Simulation summary

- AlGa7N5P3 (Pm), neutral nitrogen interstitial, 32-site supercell: BEEF-vdW net spin moment of the cell 0.991 μB, largest spin moment on one atom 0.373 μB
- stannite-type HgCu2SiTe4, iridium-for-copper substitution, 1/8 substitution: DFT (PBEsol) (remark: doubtful) net spin moment of the cell 0.203 μB, largest spin moment on one atom 0.061 μB
- chalcopyrite magnesium silicon phosphide (I-42d), cobalt-for-magnesium substitution, 1/16 substitution: SOGGA net spin moment of the cell 3 μB, largest spin moment on one atom 2.049 μB
- α-arsenic telluride, molybdenum-for-arsenic substitution (6-fold site), 12.5% Mo doping: rMS-RPBEl net spin moment of the cell 3.002 μB, largest spin moment on one atom 2.182 μB
- ZrSr6O8 (Fm-3m), phosphorus-for-oxygen substitution (6-fold site), 12.5% P doping: DFT (PBEsol) net spin moment of the cell 1 μB, largest spin moment on one atom 0.256 μB
- strontium aluminum niobate (Fm-3m), lead-for-aluminum substitution, 1/4 substitution: r2SCAN meta-GGA (remark: doubtful) net spin moment of the cell 0.407 μB, largest spin moment on one atom 0.083 μB
- HgMg3S4 (Pmn2_1), arsenic-for-sulfur substitution (site 1 of 3), 1/16 substitution: r2SCAN meta-GGA net spin moment of the cell 1 μB, largest spin moment on one atom 0.406 μB
- X1-lanthanum oxyorthosilicate, strontium-for-lanthanum substitution (7-fold site), 1/8 substitution: r2SCAN meta-GGA net spin moment of the cell 1 μB, largest spin moment on one atom 0.464 μB